orthorhombic NdOF (Pnma)
functional: the Bethe-Salpeter equation (on r²SCAN's bands)
S1 exciton binding energy (BSE): 1.256 eV
E(first bright exciton) − E(S1): 82 meV
energy spacing from the lowest singlet exciton (S1) to the first nondark one: 82 meV
total oscillator strength density of the lowest-lying bright exciton: 1.67 per nm³
oscillator strength f of the lowest-energy bright exciton, maximized over light polarization: 5.0 per nm³
exciton singlet–triplet splitting: 178.0 meV